Calculated properties

bare NiAl(110) surface, bis(ethylcyclopentadienyl)ruthenium adsorbed on a full inhibitor layer of butanethiol (bound by BuSH → C4H9S* + ½ H2; 6.5 per nm²), less one molecule per cell,, 0.92 nm² cell | transition-state theory on r2SCAN+rVV10 (remark: not checked against measurements; the reference layer relaxed to a lower form; with estimated vibrations) | Ea(molecular desorption, 250 °C) in the Arrhenius rate law: 0.65 eV | log10(A_des / s⁻¹) for molecular desorption at 250 °C: 18.2 | log10 of the rate coefficient for molecular desorption in s⁻¹ at 150 °C: 10.5 | log10 of the rate coefficient for molecular desorption in s⁻¹ at 250 °C: 12.0 | log10 of the rate coefficient for molecular desorption in s⁻¹ at 350 °C: 13.0
OH-terminated amorphous Al2O3 (7.2 OH nm⁻²), Mo(CO)6 adsorbed on a full inhibitor layer of octylphosphonic acid (bound by OctPO3H2 → OctPO3H2*; 4.5 per nm²), less one molecule per cell,, 1.11 nm² cell | transition-state theory on r2SCAN+rVV10 (remark: not checked against measurements; one patch of a glass that a learned potential made; the reference layer relaxed to a lower form; the slab has a lower form; with estimated vibrations) | Ea(molecular desorption, 250 °C) in the Arrhenius rate law: 0.49 eV | log10(A_des / s⁻¹) for molecular desorption at 250 °C: 16.4 | log10 of the rate coefficient for molecular desorption in s⁻¹ at 150 °C: 10.5 | log10 of the rate coefficient for molecular desorption in s⁻¹ at 250 °C: 11.7 | log10 of the rate coefficient for molecular desorption in s⁻¹ at 350 °C: 12.4
clean W(110), bis(ethylcyclopentadienyl)ruthenium adsorbed on a full inhibitor layer of aniline (bound by aniline → C6H6N* + ½ H2; 2.7 per nm²), less one molecule per cell,, 1.48 nm² cell | transition-state theory on optB88-vdW//r2SCAN+rVV10 (remark: not checked against measurements; with estimated vibrations) | Ea(molecular desorption, 250 °C) in the Arrhenius rate law: 1.07 eV | log10 of the rate coefficient for molecular desorption in s⁻¹ at 150 °C: 5.5 | log10 of the rate coefficient for molecular desorption in s⁻¹ at 250 °C: 7.9 | log10 of the rate coefficient for molecular desorption in s⁻¹ at 350 °C: 9.6
OH-terminated amorphous HfO2 (6.7 OH nm⁻²), tetrakis(dimethylamido)hafnium adsorbed on a full inhibitor layer of (3-aminopropyl)triethoxysilane (bound by APTES + H* → SiC7H18NO2* + C2H6O; 1.7 per nm²), 1.19 nm² cell | transition-state theory on optB88-vdW//r2SCAN+rVV10 (remark: not checked against measurements; one patch of a glass that a learned potential made; with estimated vibrations) | Ea(molecular desorption, 250 °C) in the Arrhenius rate law: 1.08 eV | log10 of the rate coefficient for molecular desorption in s⁻¹ at 150 °C: 6.2 | log10 of the rate coefficient for molecular desorption in s⁻¹ at 250 °C: 8.7 | log10 of the rate coefficient for molecular desorption in s⁻¹ at 350 °C: 10.3
bare Ru(0001), dimethylbis(methylcyclopentadienyl)hafnium adsorbed on a full inhibitor layer of aniline (bound by aniline → C6H6N* + ½ H2; 1.9 per nm²), less one molecule per cell,, 1.57 nm² cell | transition-state theory on rev-vdW-DF2//r2SCAN+rVV10 (remark: not checked against measurements; with estimated vibrations) | Ea(molecular desorption, 250 °C) in the Arrhenius rate law: 1.94 eV | log10 of the rate coefficient for molecular desorption in s⁻¹ at 150 °C: -3.4 | log10 of the rate coefficient for molecular desorption in s⁻¹ at 250 °C: 1.0 | log10 of the rate coefficient for molecular desorption in s⁻¹ at 350 °C: 4.0
amorphous SiO2 with 4.1 OH per nm², tricarbonyl(trimethylenemethane)ruthenium adsorbed on a full inhibitor layer of (dimethylamino)dimethyl(3,3,3-trifluoropropyl)silane (bound by SiMe2(C2H4CF3)(NMe2) + H* → SiC5H10F3* + C2H7N; 2.1 per nm²), 1.45 nm² cell | transition-state theory on ωB97M-V//r2SCAN+rVV10 (remark: not checked against measurements; one patch of a glass that a learned potential made; the slab has a lower form; with estimated vibrations) | Ea(molecular desorption, 250 °C) in the Arrhenius rate law: 0.54 eV | log10 of the rate coefficient for molecular desorption in s⁻¹ at 150 °C: 11.2 | log10 of the rate coefficient for molecular desorption in s⁻¹ at 250 °C: 12.4
hydroxylated wurtzite ZnO(0001) (5.6 bridging OH/nm²), bis(cyclopentadienyl)ruthenium adsorbed, 1.08 nm² cell | transition-state theory on HSE06-D3(BJ)//r2SCAN+rVV10 (remark: not checked against measurements; the polar slab has an unscreened field) | Ea(molecular desorption, 250 °C) in the Arrhenius rate law: 0.73 eV | log10 of the rate coefficient for molecular desorption in s⁻¹ at 150 °C: 7.4 | log10 of the rate coefficient for molecular desorption in s⁻¹ at 250 °C: 9.1 | log10 of the rate coefficient for molecular desorption in s⁻¹ at 350 °C: 10.2 | log10 of the rate coefficient for molecular desorption in s⁻¹ at 450 °C: 11.0
clean Mo(110), MoF6 adsorbed on a full inhibitor layer of aniline (bound by aniline → C6H6N* + ½ H2; 2.6 per nm²), 1.54 nm² cell | transition-state theory on r2SCAN+rVV10 (remark: not checked against measurements; each molecule is taken to wait as the bound ion; the adsorbed precursor is ionized, so this holds only at about one per cell; with estimated vibrations) | Ea(molecular desorption, 400 °C) in the Arrhenius rate law: 1.97 eV | log10(A_des / s⁻¹) for molecular desorption at 400 °C: 15.3 | log10 of the rate coefficient for molecular desorption in s⁻¹ at 250 °C: -3.7 | log10 of the rate coefficient for molecular desorption in s⁻¹ at 400 °C: 0.6 | log10 of the rate coefficient for molecular desorption in s⁻¹ at 550 °C: 3.3
amorphous Si3N4, surface groups: 4.3 NH2/nm² + 4.3 NH/nm², tetrakis(dimethylamido)hafnium adsorbed on a full inhibitor layer of 1,2-ethanedithiol (bound by ethanedithiol + NH2* → C2H5S2* + NH3; 3.4 per nm²), less one molecule per cell,, 1.16 nm² cell | transition-state theory on r2SCAN+rVV10 (remark: not checked against measurements; one patch of a glass that a learned potential made; the reference layer relaxed to a lower form; the slab has a lower form; with estimated vibrations) | Ea(molecular desorption, 250 °C) in the Arrhenius rate law: 0.89 eV | log10(A_des / s⁻¹) for molecular desorption at 250 °C: 20.4 | log10 of the rate coefficient for molecular desorption in s⁻¹ at 150 °C: 9.7 | log10 of the rate coefficient for molecular desorption in s⁻¹ at 250 °C: 11.8
clean Cu(111), bis(ethylcyclopentadienyl)ruthenium adsorbed on a full inhibitor layer of p-toluidine (bound by toluidine → C7H8N* + ½ H2; 4.0 per nm²), less one molecule per cell,, 1.48 nm² cell | transition-state theory on rev-vdW-DF2//r2SCAN+rVV10 (remark: not checked against measurements; with estimated vibrations) | Ea(molecular desorption, 250 °C) in the Arrhenius rate law: 0.61 eV | log10 of the rate coefficient for molecular desorption in s⁻¹ at 150 °C: 11.0 | log10 of the rate coefficient for molecular desorption in s⁻¹ at 250 °C: 12.4
bare TiN(100) surface, Mo(CO)6 adsorbed on a full inhibitor layer of ethanethiol (bound by EtSH → C2H5S* + ½ H2; 5.0 per nm²), less one molecule per cell,, 1.78 nm² cell | transition-state theory on r2SCAN+rVV10 (remark: not checked against measurements; with estimated vibrations) | Ea(molecular desorption, 250 °C) in the Arrhenius rate law: 0.73 eV | log10(A_des / s⁻¹) for molecular desorption at 250 °C: 18.9 | log10 of the rate coefficient for molecular desorption in s⁻¹ at 150 °C: 10.2 | log10 of the rate coefficient for molecular desorption in s⁻¹ at 250 °C: 11.9 | log10 of the rate coefficient for molecular desorption in s⁻¹ at 350 °C: 13.0
bare cubic TaN(100), distorted, HfCl4 adsorbed on a full inhibitor layer of 3-hexyne (bound by hexyne → C6H9* + ½ H2; 3.2 per nm²), less one molecule per cell,, 1.54 nm² cell | transition-state theory on optB88-vdW//r2SCAN+rVV10 (remark: not checked against measurements; it binds more strongly between the inhibitors; its electronic state is in doubt; the ideal slab's distortion is peculiar to this cell; with estimated vibrations) | Ea(molecular desorption, 250 °C) in the Arrhenius rate law: 1.03 eV | log10 of the rate coefficient for molecular desorption in s⁻¹ at 150 °C: 5.7 | log10 of the rate coefficient for molecular desorption in s⁻¹ at 250 °C: 8.0 | log10 of the rate coefficient for molecular desorption in s⁻¹ at 350 °C: 9.6
clean Rh(111), MoOCl4 adsorbed, 0.99 nm² cell | transition-state theory on optB88-vdW//r2SCAN+rVV10 (remark: not checked against measurements; a lower, reacted state exists; its electronic state is in doubt; r2SCAN+rVV10's magnetism here may be an artefact) | Ea(molecular desorption, 250 °C) in the Arrhenius rate law: 3.12 eV | log10 of the rate coefficient for molecular desorption in s⁻¹ at 150 °C: -20.1 | log10 of the rate coefficient for molecular desorption in s⁻¹ at 250 °C: -12.9 | log10 of the rate coefficient for molecular desorption in s⁻¹ at 350 °C: -8.1 | log10 of the rate coefficient for molecular desorption in s⁻¹ at 450 °C: -4.7
AlN(0001), with NH2 on three in four of the top Al atoms and NH3 on the rest, carrying the product of Ru(chd)(CO)3 → Ru(chd)(CO)2* + CO, H2 adsorbed, 1.00 nm² cell | transition-state theory on r2SCAN+rVV10 (remark: not checked against measurements; the polar slab has an unscreened field) | Ea(molecular desorption, 250 °C) in the Arrhenius rate law: 0.27 eV | log10(A_des / s⁻¹) for molecular desorption at 250 °C: 15.4 | log10 of the rate coefficient for molecular desorption in s⁻¹ at 150 °C: 12.2 | log10 of the rate coefficient for molecular desorption in s⁻¹ at 250 °C: 12.8
GaN(0001) fully covered by OH and H2O in a 3:1 ratio, one per top Ga site, bis(ethylcyclopentadienyl)ruthenium adsorbed, 1.05 nm² cell | transition-state theory on r2SCAN+rVV10 (remark: not checked against measurements; the polar slab has an unscreened field; the slab has a lower form) | Ea(molecular desorption, 250 °C) in the Arrhenius rate law: 0.72 eV | log10(A_des / s⁻¹) for molecular desorption at 250 °C: 17.6 | log10 of the rate coefficient for molecular desorption in s⁻¹ at 150 °C: 9.0 | log10 of the rate coefficient for molecular desorption in s⁻¹ at 250 °C: 10.6 | log10 of the rate coefficient for molecular desorption in s⁻¹ at 350 °C: 11.7 | log10 of the rate coefficient for molecular desorption in s⁻¹ at 450 °C: 12.5
amorphous MoO3 with 4.1 OH per nm² (a model of molybdenum's native oxide), bis(ethylcyclopentadienyl)ruthenium adsorbed on a full inhibitor layer of bis(dimethylamino)dimethylsilane (bound by SiMe2(NMe2)2 + H* → SiC4H12N* + C2H7N; 2.0 per nm²), less one molecule per cell,, 1.46 nm² cell | transition-state theory on optB88-vdW//r2SCAN+rVV10 (remark: not checked against measurements; one patch of a glass that a learned potential made; the adsorbed precursor is ionized, so this holds only at about one per cell; with estimated vibrations) | Ea(molecular desorption, 250 °C) in the Arrhenius rate law: 1.19 eV | log10 of the rate coefficient for molecular desorption in s⁻¹ at 150 °C: 4.0 | log10 of the rate coefficient for molecular desorption in s⁻¹ at 250 °C: 6.7 | log10 of the rate coefficient for molecular desorption in s⁻¹ at 350 °C: 8.6
Ru(0001) surface covered by disordered RuO2 with 3.8 OH/nm² (Ru native-oxide model), MoCl5 adsorbed on a full inhibitor layer of aniline (bound by aniline + OH* → C6H6N* + H2O; 3.8 per nm²), less one molecule per cell,, 1.57 nm² cell | transition-state theory on rev-vdW-DF2//r2SCAN+rVV10 (remark: not checked against measurements; its electronic state is in doubt; one patch of a glass that a learned potential made; with estimated vibrations) | Ea(molecular desorption, 400 °C) in the Arrhenius rate law: 1.05 eV | log10 of the rate coefficient for molecular desorption in s⁻¹ at 250 °C: 8.9 | log10 of the rate coefficient for molecular desorption in s⁻¹ at 400 °C: 11.1 | log10 of the rate coefficient for molecular desorption in s⁻¹ at 550 °C: 12.6
wurtzite CoO(0001) with 5.7 bridging OH per nm² (a model of cobalt's native oxide), carrying the product of Ru(dmbd)(CO)3 → Ru(dmbd)(CO)2* + CO, H2 adsorbed, 1.40 nm² cell | transition-state theory on HSE06-D3(BJ)//r2SCAN+rVV10 (remark: not checked against measurements) | Ea(molecular desorption, 250 °C) in the Arrhenius rate law: 0.04 eV | log10 of the rate coefficient for molecular desorption in s⁻¹ at 150 °C: 12.6 | log10 of the rate coefficient for molecular desorption in s⁻¹ at 250 °C: 12.7 | log10 of the rate coefficient for molecular desorption in s⁻¹ at 350 °C: 12.7 | log10 of the rate coefficient for molecular desorption in s⁻¹ at 450 °C: 12.8
bare Ir(111), MoO2Cl2 adsorbed on a full inhibitor layer of butanethiol (bound by BuSH → C4H9S* + ½ H2; 5.7 per nm²), less one molecule per cell,, 1.59 nm² cell | transition-state theory on r2SCAN+rVV10 (remark: not checked against measurements; the adsorbed precursor is ionized, so this holds only at about one per cell; with estimated vibrations) | Ea(molecular desorption, 400 °C) in the Arrhenius rate law: 0.96 eV | log10(A_des / s⁻¹) for molecular desorption at 400 °C: 16.4 | log10 of the rate coefficient for molecular desorption in s⁻¹ at 250 °C: 7.2 | log10 of the rate coefficient for molecular desorption in s⁻¹ at 400 °C: 9.3 | log10 of the rate coefficient for molecular desorption in s⁻¹ at 550 °C: 10.5
(2×1)-reconstructed Si(100) with each dimer capped by one OH and one H (OH groups all on the same side of the row), tetrakis(dimethylamido)hafnium adsorbed on a full inhibitor layer of (dimethylamino)trimethylsilane (bound by SiMe3(NMe2) + H* → SiC3H9* + C2H7N; 3.4 per nm²), less one molecule per cell,, 1.18 nm² cell | transition-state theory on HSE06-D3(BJ)//r2SCAN+rVV10 (remark: not checked against measurements; with estimated vibrations) | Ea(molecular desorption, 250 °C) in the Arrhenius rate law: 0.78 eV | log10 of the rate coefficient for molecular desorption in s⁻¹ at 150 °C: 9.8 | log10 of the rate coefficient for molecular desorption in s⁻¹ at 250 °C: 11.6 | log10 of the rate coefficient for molecular desorption in s⁻¹ at 350 °C: 12.8
bare Co(0001), tricarbonyl(cycloheptatriene)molybdenum adsorbed, 0.84 nm² cell | transition-state theory on optB88-vdW//r2SCAN+rVV10 (remark: not checked against measurements) | Ea(molecular desorption, 250 °C) in the Arrhenius rate law: 2.45 eV | log10 of the rate coefficient for molecular desorption in s⁻¹ at 150 °C: -8.5 | log10 of the rate coefficient for molecular desorption in s⁻¹ at 250 °C: -2.9 | log10 of the rate coefficient for molecular desorption in s⁻¹ at 350 °C: 0.9 | log10 of the rate coefficient for molecular desorption in s⁻¹ at 450 °C: 3.6